Co3O4 [Fd-3m], neutral O vacancy | r2SCAN | change of the net moment by a vacancy 0.00 μB
ScSb3Se6 [P21/m], neutral Sb vacancy | r2SCAN+rVV10 | change of the net moment by a vacancy 0.00 μB